PdPt₄Au [C2/m] | PBEsol | formation energy -0.02 eV/atom
LiPt [Cmcm] | r2SCAN | formation energy -0.35 eV/atom
Lu3HfCo7Ga [R3m] | r2SCAN | formation energy -0.27 eV/atom
Ba₃₂Ga₁₂O [P1] | r2SCAN+rVV10 | formation energy -0.39 eV/atom
Cd₃Al₇B₁₂ [P31m] | r2SCAN | formation energy -0.01 eV/atom
MnFeSn₄ [P4/m] | r2SCAN | formation energy 0.07 eV/atom
double perovskite La₂MgTiO₆ | PBEsol | formation energy -3.35 eV/atom
InSnSbTe [R3m] | r2SCAN+rVV10 | formation energy -0.18 eV/atom